At the r²SCAN level, P42/nmc-phase ZrO2 whose cation sites are 12.5% Fe and whose O sites are 3.12% vacant, the vacancies compensating the dopant (stress-free, one quasi-random Zr28Fe4O62 cell) (remark: not checked against measurements; the tetragonal cell is distorted, and is tetragonal only on average) shows a computed band gap (counting any defect levels) of 1.80 eV. According to rev-vdW-DF2, the Langmuir–Hinshelwood step NiCl* + H* → Ni* + HCl* on the Al/Ni-terminated (110) face of NiAl (remark: this method puts whole depositions too far uphill) has a surface reaction energy ΔE, each adsorbate in its own cell of 1.52 eV. At the r²SCAN level, a silver-for-hafnium substitution in monoclinic hafnium dioxide (net spin 1 μB at charge 0 and 0 μB at charge -1) (remark: one charge is never the lowest (negative U); the host also self-traps holes; from an extrapolated curve; such barriers missed their lab check, and real ones can be far lower) shows an Eb,p (classical, CC diagram, q = -1 before capture) of 0.08 eV and a Marcus-theory energy barrier to hole capture, initial charge -1 of 0.11 eV. At the r2SCAN+rVV10//rev-vdW-DF2 level, the reaction W(N(CH3)2)* → W* + N(CH3)2* on Si-terminated tetragonal WSi2(112) (remark: this method puts whole depositions too far uphill) shows a surface reaction energy ΔE, each adsorbate in its own cell of 0.69 eV.